Simulation summary

According to r2SCAN, CoPdPt2 in R-3m has a partial DOS of Co 3d states at EF per eV and Co atom of 1.19, a partial DOS of Pd 4d states at EF per eV and Pd atom of 0.64 and a partial DOS of Pt 5d states at EF per eV and Pt atom of 0.58.
According to r2SCAN, Ag13In2 in P-1 has a partial DOS of Ag 4d states at EF per eV and Ag atom of 0.042, a partial DOS of In 5s states at EF per eV and In atom of 0.10 and a partial DOS of In 5p states at EF per eV and In atom of 0.54.
According to r2SCAN, Mg2HfPd8 in C2/m has a partial DOS of Hf 5d states at EF per eV and Hf atom of 0.70 and a partial DOS of Pd 4d states at EF per eV and Pd atom of 0.29.
According to r2SCAN, LaRuPN in P4/nmm has a partial DOS of La 5d states at EF per eV and La atom of 0.39, a partial DOS of La 4f states at EF per eV and La atom of 0.082, a partial DOS of Ru 4d states at EF per eV and Ru atom of 0.41, a partial DOS of P 3p states at EF per eV and P atom of 0.078 and a partial DOS of N 2p states at EF per eV and N atom of 0.10.
According to r2SCAN+rVV10, In2BiSe in I4_1/amd has a partial DOS of In 5s states at EF per eV and In atom of 0.17, a partial DOS of In 5p states at EF per eV and In atom of 0.14, a partial DOS of Bi 6s states at EF per eV and Bi atom of 0.024, a partial DOS of Bi 6p states at EF per eV and Bi atom of 0.29 and a partial DOS of Se 4p states at EF per eV and Se atom of 0.15.
At the r2SCAN level, Ir3PdSi4 in Pm shows a partial DOS of Ir 5d states at EF per eV and Ir atom of 0.26, a partial DOS of Pd 4d states at EF per eV and Pd atom of 0.067 and a partial DOS of Si 3p states at EF per eV and Si atom of 0.13.
At the r2SCAN level, LaPd2BiSb in P4/nmm shows a partial DOS of Sb 5p states at EF per eV and Sb atom of 0.48.
According to r2SCAN, Sc4RuCu2In in R-3m has a partial DOS of Sc 3d states at EF per eV and Sc atom of 0.69, a partial DOS of Ru 4d states at EF per eV and Ru atom of 0.25, a partial DOS of Cu 3d states at EF per eV and Cu atom of 0.12, a partial DOS of In 5s states at EF per eV and In atom of 0.024 and a partial DOS of In 5p states at EF per eV and In atom of 0.24.
According to r2SCAN, La2Ni3Rh in R-3m has a partial DOS of La 5d states at EF per eV and La atom of 0.45, a partial DOS of La 4f states at EF per eV and La atom of 0.061, a partial DOS of Ni 3d states at EF per eV and Ni atom of 0.55 and a partial DOS of Rh 4d states at EF per eV and Rh atom of 0.41.
According to r2SCAN, La4CuGe8 in Pmm2 has a partial DOS of La 5d states at EF per eV and La atom of 0.47, a partial DOS of La 4f states at EF per eV and La atom of 0.062, a partial DOS of Cu 3d states at EF per eV and Cu atom of 0.14, a partial DOS of Ge 4s states at EF per eV and Ge atom of 0.019 and a partial DOS of Ge 4p states at EF per eV and Ge atom of 0.30.
According to r2SCAN+rVV10, AuSnSb2 in Cmmm has a partial DOS of Au 5d states at EF per eV and Au atom of 0.11, a partial DOS of Sn 5s states at EF per eV and Sn atom of 0.061, a partial DOS of Sn 5p states at EF per eV and Sn atom of 0.55, a partial DOS of Sb 5s states at EF per eV and Sb atom of 0.055 and a partial DOS of Sb 5p states at EF per eV and Sb atom of 0.41.
According to r2SCAN, Sc2Co21B6 in Fm-3m has a partial DOS of Sc 3d states at EF per eV and Sc atom of 0.22, a partial DOS of Co 3d states at EF per eV and Co atom of 1.00 and a partial DOS of B 2p states at EF per eV and B atom of 0.22.
At the r2SCAN level, Zr6PtO in P-1 shows a partial DOS of Zr 4d states at EF per eV and Zr atom of 0.97, a partial DOS of Pt 5d states at EF per eV and Pt atom of 0.49 and a partial DOS of O 2p states at EF per eV and O atom of 0.037.
According to r2SCAN, Ni3Pt4B2 in C2/m has a partial DOS of Ni 3d states at EF per eV and Ni atom of 0.59, a partial DOS of Pt 5d states at EF per eV and Pt atom of 0.50 and a partial DOS of B 2p states at EF per eV and B atom of 0.14.
According to r2SCAN, MnTiN2 in I41/amd has a partial DOS of Mn 3d states at EF per eV and Mn atom of 0.39, a partial DOS of Ti 3d states at EF per eV and Ti atom of 0.48 and a partial DOS of N 2p states at EF per eV and N atom of 0.13.
At the r2SCAN level, TiV4Ru5 in P4/mmm shows a partial DOS of Ti 3d states at EF per eV and Ti atom of 0.39, a partial DOS of V 3d states at EF per eV and V atom of 1.41 and a partial DOS of Ru 4d states at EF per eV and Ru atom of 0.49.